Relaxed structures from a DFT study of C on Si's site next to S on O's site in SiO2 (P3221)

They can include metastable forms, forms that only their symmetry keeps from distorting, and reference structures, such as a clean host or a free molecule. Many lattices were held, and may come from another functional. Learned potentials proposed many of the starting structures, and made any amorphous part.

A supercell with the defect (1 C, 95 O, 1 S and 47 Si atoms, charge -1, net moment 1 μB), relaxed in HSE06:
144
Lattice="-12.2981 4.2602 0 -2.4596 -12.7805 0 7.3788 4.2602 10.8321" pbc="T T T"
Si -8.492 -6.269 0.011
Si -3.614 -6.273 0.009
Si -6.091 -1.996 0.014
Si -1.146 -2.007 0.05
Si -6.07 -10.458 0.08
O -11.719 -6.009 0.434
O -7.002 -6.042 0.585
O -7.117 2.567 0.633
O -2.17 -5.958 0.652
O -9.591 -1.784 0.651
O -4.637 -1.768 0.659
O -11.984 2.41 0.675
O -4.772 -10.071 0.993
O -12.048 -2.569 1.15
O -9.524 1.719 1.094
O -4.721 1.723 1.077
O -4.591 -6.754 1.203
O -7.107 -2.474 1.167
O -2.168 -2.432 1.223
O -9.403 -6.724 1.256
S -1.959 -11.474 1.439
Si -1.202 -6.56 1.799
Si -10.939 -6.51 1.75
Si -6.063 -6.516 1.806
Si -8.569 -2.264 1.801
Si -3.634 -2.223 1.837
Si -10.945 1.949 1.808
Si -6.133 2.014 1.779
C -4.684 -10.401 2.308
O -1.824 -7.922 2.381
O -9.053 -3.655 2.437
O -11.445 0.541 2.428
O -6.673 0.637 2.412
O -11.374 -7.898 2.451
O -6.616 -7.864 2.489
O -4.118 -3.613 2.488
O -2.103 1.038 2.514
O -10.963 -5.374 2.917
O -6.018 -5.37 2.939
O -3.851 -9.644 3.022
O -1.052 -5.462 2.979
O 1.507 -1.251 3.005
O -8.5 -1.154 2.969
O -3.609 -1.081 2.973
O -5.993 3.105 2.954
Si -2.731 -8.61 3.523
Si -7.54 -8.537 3.628
Si -10.003 -4.276 3.584
Si -5.065 -4.269 3.618
Si -0.113 -4.297 3.58
Si -7.552 -0.015 3.597
Si -9.909 4.248 3.553
Si -2.746 0.09 3.66
O -1.035 -3.111 4.162
O -8.497 -7.44 4.312
O -3.552 -7.427 4.265
O -10.886 -3.111 4.261
O -6.002 -3.141 4.27
O -8.487 1.087 4.289
O 1.474 1.017 4.373
O -1.76 -9.271 4.627
O -1.596 -0.579 4.579
O -3.726 0.996 4.551
O -9.064 -4.915 4.727
O -6.57 -0.634 4.714
O -8.927 3.628 4.701
O -4.146 -4.931 4.763
O 0.789 -4.884 4.784
O -4.152 3.602 4.783
Si -1.115 -1.952 5.281
Si -8.572 -6.276 5.424
Si -3.638 -6.315 5.416
Si 1.319 -6.261 5.426
Si -6.072 -1.998 5.403
Si 1.293 2.228 5.393
Si -8.514 2.255 5.4
Si -3.662 2.269 5.534
O 0.315 -1.732 5.985
O -2.195 -6.051 6.086
O -7.115 -6.039 6.062
O -4.626 -1.759 6.059
O -9.553 -1.735 6.12
O -7.052 2.441 6.054
O -2.166 2.509 6.076
O 2.701 2.609 6.098
O -2.14 -2.43 6.424
O -7.091 -2.474 6.548
O -4.665 -6.817 6.558
O 0.29 -6.776 6.554
O 2.759 -2.444 6.57
O 0.289 1.769 6.575
O -7.136 6.086 6.597
O -4.6 1.902 6.785
Si -6.103 -6.518 7.224
Si -1.152 -6.526 7.216
Si -3.563 -2.281 7.155
Si 1.289 -2.213 7.177
Si -1.155 2.007 7.229
Si 3.715 2.102 7.249
Si -8.514 -2.243 7.252
Si -6.117 2.024 7.295
O -3.977 -3.726 7.74
O -1.639 -7.915 7.869
O -9.012 -3.646 7.862
O 0.765 -3.581 7.851
O -6.592 0.625 7.913
O -1.67 0.629 7.875
O 3.211 0.716 7.9
O -4.199 4.919 7.921
O -5.974 -5.347 8.318
O -3.463 -1.195 8.338
O 1.34 -1.078 8.321
O -1.043 -5.404 8.37
O 3.883 -5.42 8.436
O -1.077 3.127 8.388
O -6.147 3.178 8.421
O 3.816 3.223 8.411
Si -4.992 -4.211 8.916
Si -0.131 -4.245 9.019
Si -2.585 -0.042 9.026
Si 2.286 0.018 9.021
Si -0.133 4.265 9.02
Si 2.379 -8.486 9.061
Si -7.46 -0.042 9.109
Si -5.133 4.254 9.061
O -5.803 -2.932 9.404
O -1.054 5.43 9.626
O 3.864 -3.172 9.733
O -1.094 -3.143 9.689
O -3.545 1.069 9.683
O 1.346 1.131 9.705
O 1.574 -7.288 9.763
O -6.055 5.363 9.755
O -4.141 -4.863 10.127
O 0.822 -4.85 10.174
O 3.209 -0.666 10.151
O -6.482 -0.618 10.229
O -1.619 -0.636 10.173
O -4.18 3.56 10.16
O 0.785 3.646 10.192
O 5.757 3.605 10.175
Si -5.908 -2.055 10.807
Si -3.659 2.193 10.829
Si -1.168 6.55 10.784
